{"compound": "Cs4KH5", "space_group": "#166", "method": "DFT-LDA", "energy of formation [eV/atom]": -0.43}
{"compound": "Rh3Cu3S8", "space_group": "#166", "method": "PET-MAD-S 1.6 (machine-learned potential)", "bulk modulus [GPa]": 105}
{"compound": "InSbSSe2", "space_group": "P3m1", "system": "sheet, 3 layers", "method": "revTPSS", "remark": "doubtful", "work function [eV]": 4.40}
{"compound": "Al2O3", "space_group": "Pbcn", "system": "Ge substituting for Al, 1 in 16", "method": "HSE06 hybrid DFT", "lattice constant a [Å]": 7.032, "lattice constant b [Å]": 4.813, "lattice constant c [Å]": 4.970, "mean distance from the doped site to its 6 nearest neighbours [Å]": 2.054, "change in volume per atom [%]": 1.654}